DFT results

## the reaction MoO2Cl* → MoO2* + Cl* on Si-terminated tetragonal MoSi2(112)
r2SCAN+rVV10//rev-vdW-DF2 results
remark: the same calculation in rev-vdW-DF2 missed its lab check; the surface itself rearranges
ETS − EIS, with the adsorbed reactant as initial state: 0.42 eV